DFT results

| compound | symmetry | theory | magnetic moment [Bohr magnetons per atom] |
|---|---|---|---|
| Sc3Hf2TaCo6 | Cmmm | HSE06 | 0.35 |